DFT results

* Mg2SeS (R3m, no. 160): DFT-r2SCAN density ρ 2.71 g/cm³, formation energy ΔE_cp relative to the most competing phases 28 meV per atom, crystal binding energy relative to isolated atoms 3.77 eV per atom
* AgMg2AlSe4 (I-42m): DFT-r2SCAN density ρ 4.07 g/cm³, formation energy ΔE_cp relative to the most competing phases -1 meV per atom, crystal binding energy relative to isolated atoms 3.61 eV per atom
* Zr3Co8Zn (R3m): DFT-r2SCAN density ρ 8.34 g/cm³, formation energy ΔE_cp relative to the most competing phases 29 meV per atom, crystal binding energy relative to isolated atoms 4.87 eV per atom, N(E_F) 1.02 per eV per atom
* B32 LiIn: r2SCAN+rVV10 density ρ 5.16 g/cm³, crystal binding energy relative to isolated atoms 2.48 eV per atom, N(E_F) 0.154 per eV per atom [lab value: density 5.158 g/cm³ (single crystal, 293 K)]
* Cu2InAlSe2S2 (P1): DFT-r2SCAN density ρ 4.78 g/cm³, formation energy ΔE_cp relative to the most competing phases 42 meV per atom, crystal binding energy relative to isolated atoms 3.82 eV per atom
* Li2CuAl (F-43m, no. 216): DFT-r2SCAN density ρ 3.19 g/cm³, formation energy ΔE_cp relative to the most competing phases 8 meV per atom, crystal binding energy relative to isolated atoms 2.83 eV per atom, N(E_F) 0.31 per eV per atom
* NbMo (Pm-3m): DFT-r2SCAN density ρ 9.40 g/cm³, formation energy ΔE_cp relative to the most competing phases -2 meV per atom, crystal binding energy relative to isolated atoms 6.16 eV per atom, N(E_F) 0.55 per eV per atom
* Fe3Al3Ge2 (P-1): DFT-r2SCAN density ρ 6.02 g/cm³, formation energy ΔE_cp relative to the most competing phases 153 meV per atom, crystal binding energy relative to isolated atoms 4.10 eV per atom, N(E_F) 0.36 per eV per atom
* Y2GaP (Cmcm, no. 63): DFT-r2SCAN density ρ 4.90 g/cm³, formation energy ΔE_cp relative to the most competing phases 12 meV per atom, crystal binding energy relative to isolated atoms 4.92 eV per atom, N(E_F) 0.41 per eV per atom
* MgNi2Si2 (I4/mmm, no. 139): DFT-r2SCAN density ρ 4.75 g/cm³, formation energy ΔE_cp relative to the most competing phases 52 meV per atom, crystal binding energy relative to isolated atoms 4.47 eV per atom, N(E_F) 0.47 per eV per atom
* La3SnSi (Cmmm, no. 65): r2SCAN+rVV10 density ρ 6.09 g/cm³, formation energy ΔE_cp relative to the most competing phases 52 meV per atom, crystal binding energy relative to isolated atoms 4.96 eV per atom, N(E_F) 0.73 per eV per atom
* Zr3TiN4 (R-3m): DFT-r2SCAN density ρ 6.86 g/cm³, formation energy ΔE_cp relative to the most competing phases 48 meV per atom, crystal binding energy relative to isolated atoms 7.02 eV per atom, N(E_F) 0.34 per eV per atom
* La5Sb4S (R-3m): DFT-r2SCAN density ρ 6.06 g/cm³, formation energy ΔE_cp relative to the most competing phases 22 meV per atom, crystal binding energy relative to isolated atoms 4.97 eV per atom, N(E_F) 0.27 per eV per atom
* AgIn2AsTe2 (I-4m2, no. 119): r2SCAN+rVV10 density ρ 5.85 g/cm³, formation energy ΔE_cp relative to the most competing phases 12 meV per atom, crystal binding energy relative to isolated atoms 3.08 eV per atom
* Co2MnSi (P4/mmm, no. 123): DFT-r2SCAN density ρ 7.61 g/cm³, formation energy ΔE_cp relative to the most competing phases 77 meV per atom, crystal binding energy relative to isolated atoms 4.75 eV per atom, N(E_F) 0.31 per eV per atom
* Sc3Ni2Ir (P-3m1, no. 164): DFT-r2SCAN density ρ 7.69 g/cm³, formation energy ΔE_cp relative to the most competing phases 3 meV per atom, crystal binding energy relative to isolated atoms 5.46 eV per atom, N(E_F) 0.57 per eV per atom
* B (Pnnm): DFT-r2SCAN density ρ 2.57 g/cm³, formation energy ΔE_cp relative to the most competing phases 29 meV per atom, crystal binding energy relative to isolated atoms 6.16 eV per atom [lab value: density 2.544 g/cm³ (γ-B28); B (phase not stated): cohesive energy 590 kJ/mol (standard atomisation enthalpy)]
* AgMnAs2O7 (C2): r2SCAN+U density ρ 5.10 g/cm³
* Zr2CoGe2 (C2/m, no. 12): DFT-r2SCAN density ρ 7.60 g/cm³, formation energy ΔE_cp relative to the most competing phases 3 meV per atom, crystal binding energy relative to isolated atoms 5.53 eV per atom, N(E_F) 0.36 per eV per atom
* Ti3GaC (Cmcm, no. 63): DFT-r2SCAN density ρ 5.33 g/cm³, formation energy ΔE_cp relative to the most competing phases -41 meV per atom, crystal binding energy relative to isolated atoms 5.66 eV per atom, N(E_F) 0.63 per eV per atom
* NaGe2N3 (Cmc21): DFT-r2SCAN density ρ 4.78 g/cm³, formation energy ΔE_cp relative to the most competing phases -124 meV per atom, crystal binding energy relative to isolated atoms 4.21 eV per atom
* Zn3MoN4 (Pmn21): DFT-r2SCAN density ρ 5.97 g/cm³, formation energy ΔE_cp relative to the most competing phases -128 meV per atom, crystal binding energy relative to isolated atoms 4.01 eV per atom
* TmPd2Sn (Fm-3m, no. 225): r2SCAN+rVV10 density ρ 11.31 g/cm³, formation energy ΔE_cp relative to the most competing phases -36 meV per atom, N(E_F) 0.41 per eV per atom
* Nb5H4 (I4/m, no. 87): DFT-r2SCAN density ρ 7.65 g/cm³, formation energy ΔE_cp relative to the most competing phases 27 meV per atom, crystal binding energy relative to isolated atoms 4.85 eV per atom, N(E_F) 0.20 per eV per atom
* calcium hydroxychloride (Ca(OH)Cl) (P6_3mc, no. 186): DFT-r2SCAN density ρ 2.42 g/cm³, formation energy ΔE_cp relative to the most competing phases -62 meV per atom, crystal binding energy relative to isolated atoms 4.49 eV per atom
* rock-salt CaTe (Fm-3m): r2SCAN+rVV10 density ρ 4.35 g/cm³, crystal binding energy relative to isolated atoms 4.29 eV per atom [lab value: density 4.33 g/cm³ (B1), cohesive energy 3.43 eV per atom (heats of formation)]
* MgVO2 (R-3m, no. 166): r2SCAN+U density ρ 4.61 g/cm³, formation energy ΔE_cp relative to the most competing phases -1 meV per atom
* Ca2Ga7Ge (P4mm): DFT-r2SCAN density ρ 5.27 g/cm³, crystal binding energy relative to isolated atoms 3.17 eV per atom, N(E_F) 0.217 per eV per atom
* Ba3Zr2O7 (I4/mmm): DFT-r2SCAN density ρ 6.08 g/cm³, formation energy ΔE_cp relative to the most competing phases -1 meV per atom, crystal binding energy relative to isolated atoms 6.59 eV per atom
* Li2MgH4 (Pbam, no. 55): r2SCAN+rVV10 density ρ 1.07 g/cm³, formation energy ΔE_cp relative to the most competing phases 21 meV per atom, crystal binding energy relative to isolated atoms 2.43 eV per atom
* Sc3AsTe3 (P2_1/m, no. 11): r2SCAN+rVV10 density ρ 5.27 g/cm³, formation energy ΔE_cp relative to the most competing phases 49 meV per atom, crystal binding energy relative to isolated atoms 4.74 eV per atom, N(E_F) 0.11 per eV per atom
* B20 nickel monosilicide: DFT-r2SCAN density ρ 6.48 g/cm³, formation energy ΔE_cp relative to the most competing phases 108 meV per atom, crystal binding energy relative to isolated atoms 5.03 eV per atom, N(E_F) 0.30 per eV per atom [lab value: NiSi (Pnma): density 5.92 g/cm³]